Calculated properties

Calculations on an In atom (bonded to 4 O; to 5 O without the defect; 3.93 Å from the defect) at interstitial H (charge -1; as a hydroxyl; nearest metals Ga at 2.3 Å, Ga at 2.4 Å, Zn at 2.4 Å, In at 2.6 Å and Zn at 2.7 Å) in amorphous InGaZnO4 with LAK on r2SCAN geometries (remark: such values missed their lab check, which had only other elements; a learned potential made the glass; it may ionize in a larger cell; metals trap two of the electrons, and in HSE06 such forms are almost never as stable as charge +1; includes a lasting rearrangement of the glass; the sign means little, as η is near 1) yield a C_Q(¹¹⁵In) of -44 MHz.